Simulation summary

At the r²SCAN level, Sc3MgCo2 (space group No. 166) shows a net spin moment of 0.0 μB per atom.
At the r2SCAN+rVV10 level, CuInGeSe4 (space group No. 82) shows a net spin moment of 0.0 μB per atom.
At the r²SCAN level, NaCuHfSe3 (space group No. 62) shows a net spin moment of 0.0 μB per atom.
According to GGA-PBEsol, VCr2C2 (space group No. 63) has a net spin moment of 0.0 μB per atom.
At the r²SCAN level, BaYCuFeO5 (space group No. 99) shows a net spin moment of 0.0 μB per atom.
At the r2SCAN+rVV10 level, Cu2Al2Se3S (space group No. 5) shows a net spin moment of 0.0 μB per atom.
According to r²SCAN, Fe2Co2Al7 (space group R-3m) has a net spin moment of 0.0 μB per atom.
According to r²SCAN, Pd5TlSe (space group No. 123) has a net spin moment of 0.0 μB per atom.
At the r2SCAN+rVV10 level, Sc2GeTe4 (space group No. 166) shows a net spin moment of 0.0 μB per atom.
At the r²SCAN level, AgAuZn2 (space group No. 225) shows a net spin moment of 0.0 μB per atom.
According to r²SCAN, BaSn (space group No. 63) has a net spin moment of 0.0 μB per atom.
At the HSE level, La4Ti3O12 (space group R-3) shows a net spin moment of 0.0 μB per atom.
According to r2SCAN+rVV10, K2V3Te6 (space group No. 12) (remark: the magnetic order is undecided) has a net spin moment of 0.5 μB per atom.
At the r²SCAN level, arsenic pentaselenide (space group No. 14) shows a net spin moment of 0.0 μB per atom.
At the r2SCAN+U level, pyrophanite (manganese titanate) (space group No. 148) shows a net spin moment of 0.0 μB per atom.
At the r²SCAN level, Mo2Mn3Si (space group P63/mmc) shows a net spin moment of 0.0 μB per atom.
At the HSEsol level, Bi2In2Te5 (space group No. 8) shows a net spin moment of 0.0 μB per atom.
According to r²SCAN, Sc6IrO12 (space group R-3) (remark: the magnetic order is undecided) has a net spin moment of 0.2 μB per atom.
According to r2SCAN+rVV10, Pb3TiO6 (space group No. 36) has a net spin moment of 0.0 μB per atom.
At the r²SCAN level, Ta11Al4 (space group No. 10) shows a net spin moment of 0.0 μB per atom.
At the vdW-DF3-opt2 level, SiAsS (space group No. 52) shows a net spin moment of 0.0 μB per atom.
According to r²SCAN, Mn2Ni (space group No. 139) has a net spin moment of 0.0 μB per atom.
According to r²SCAN, Al2SnO5 (space group No. 58) has a net spin moment of 0.0 μB per atom.
According to r²SCAN, Fe8Al (space group No. 148) has a net spin moment of 2.2 μB per atom.
At the r2SCAN+U level, neodymium chromite (space group No. 62) (remark: 4f moments left out) shows a net spin moment of 0.0 μB per atom.
According to r²SCAN, Y4AsS3 (space group No. 166) has a net spin moment of 0.0 μB per atom.
At the r²SCAN level, cubic perovskite strontium chromite (space group No. 221) shows a net spin moment of 0.0 μB per atom.
At the HSE level, Ti2VO4 (space group No. 43) shows a net spin moment of 0.1 μB per atom.
At the revTPSS level, Co3Si (space group No. 194) shows a net spin moment of 0.0 μB per atom.
According to r²SCAN, Sc2V2C3 (space group C2/m) has a net spin moment of 0.0 μB per atom.
At the r²SCAN level, Cu2Cr3TiS8 (space group No. 166) shows a net spin moment of 0.6 μB per atom.
At the r²SCAN level, calcium magnesium oxide (space group No. 59) shows a net spin moment of 0.0 μB per atom.